Computed values

RPBE ΔSCF on r2SCAN+rVV10 geometries predicts that a surface Ru atom (bonded to 9 Ru, and to 2 C and Co of the adsorbate; 0.1 Å above the adsorbate-free surface's top heavy atom; one of 2 alike) beside intact adsorbed dicobalt hexacarbonyl tert-butylacetylene on bare Ru(0001) (coverage 0.63 per nm²) (remark: its lab check passed, but had no case like this; partly dissociated, with a bond stretched by over 18%) has a core-level Ru 3d5/2 binding energy (from the Fermi level, calibrated to one measured line) of 279.86 eV and a core-level Ru 3d5/2 binding-energy shift (relative to the substrate's own line) of -0.13 eV.